crystal; symmetry; method; result
ordered Na₀.₅Li₀.₅NbSe₂; P-3m1, trigonal; PBEsol; "C13 38.30 GPa; C33 113.5 GPa; C44 42.13 GPa; VRH Poisson's ratio 0.231; aggregate compressional wave velocity VP 4.779 km s⁻¹; S-wave velocity of the polycrystalline material 2.827 km s⁻¹"
Rh3Cu; R-3m; PBEsol; "C13 150.7 GPa; C33 448.7 GPa; C44 108.3 GPa; VRH Poisson's ratio 0.284; aggregate compressional wave velocity VP 6.034 km s⁻¹; S-wave velocity of the polycrystalline material 3.314 km s⁻¹"
MgY₂CrB (magnesium yttrium chromium boride); P4/mmm, tetragonal; PBEsol; "C13 32.93 GPa; C33 159.2 GPa; C44 34.69 GPa; largest single-site spin moment (m_max) 2.100 μB; VRH Poisson's ratio 0.247; aggregate compressional wave velocity VP 5.495 km s⁻¹"
Hf-Mn-Pt compound HfMn₂Pt₉; P4/mmm, tetragonal; PBEsol; "C13 199.2 GPa; C33 348.4 GPa; C44 123.3 GPa; largest single-site spin moment (m_max) 3.796 μB; VRH Poisson's ratio 0.323"
Ru-Ir-Co compound RuIr₄Co₃; P4/mmm, tetragonal; PBEsol; "C13 223.8 GPa; C33 487.9 GPa; C44 244.3 GPa; largest single-site spin moment (m_max) 1.107 μB; VRH Poisson's ratio 0.240; aggregate compressional wave velocity VP 5.821 km s⁻¹"
Ba₃Se₂Po; P-3m1, trigonal; PBEsol; "C13 27.06 GPa; C33 53.42 GPa; C44 28.93 GPa; VRH Poisson's ratio 0.263; aggregate compressional wave velocity VP 3.324 km s⁻¹; S-wave velocity of the polycrystalline material 1.885 km s⁻¹"
Zr3Fe2Ir; P4/mmm; PBEsol; "C13 139.7 GPa; C33 254.8 GPa; C44 46.23 GPa; largest single-site spin moment (m_max) 0.806 μB; VRH Poisson's ratio 0.369; aggregate compressional wave velocity VP 4.930 km s⁻¹"
TlHF2; I4/mcm; PBEsol; "C13 25.03 GPa; C33 43.58 GPa; C44 5.58 GPa; VRH Poisson's ratio 0.382; aggregate compressional wave velocity VP 2.524 km s⁻¹; S-wave velocity of the polycrystalline material 1.103 km s⁻¹"
MgMnSi (magnesium manganese silicide); P4/nmm, tetragonal; PBEsol; "C13 56.77 GPa; C33 173.7 GPa; C44 47.65 GPa; largest single-site spin moment (m_max) 1.795 μB; VRH Poisson's ratio 0.272; aggregate compressional wave velocity VP 6.625 km s⁻¹"
Ti2CrCo; P4/mmm; PBEsol; "C13 121.8 GPa; C33 319.0 GPa; C44 69.61 GPa; VRH Poisson's ratio 0.329; aggregate compressional wave velocity VP 6.576 km s⁻¹; S-wave velocity of the polycrystalline material 3.319 km s⁻¹"
CoAl5; P-3m1; PBEsol; "C13 63.56 GPa; C33 182.6 GPa; C44 42.96 GPa; largest single-site spin moment (m_max) 0.578 μB; VRH Poisson's ratio 0.292; aggregate compressional wave velocity VP 6.743 km s⁻¹"
LiBiZr₂O₆ (lithium bismuth zirconium oxide); R3, rhombohedral; PBEsol; "C13 51.25 GPa; C33 155.8 GPa; C44 36.40 GPa; VRH Poisson's ratio 0.308"